Calculated properties

compound & system & method & S-H distance (breaking bond) [Å] & S-H Mayer bond order (breaking bond) & Rh-S distance (forming bond) [Å] & Rh-S Mayer bond order (forming bond) & Rh-H distance (forming bond) [Å] & Rh-H Mayer bond order (forming bond) \\
\hline
the transition state of the gas-phase oxidative addition RhH(CO)3 + H2S → RhH2(SH)(CO)3 & singlet path & ωB97X-D3(BJ) & 1.75 & 0.37 & 2.43 & 0.72 & 1.63 & 0.56 \\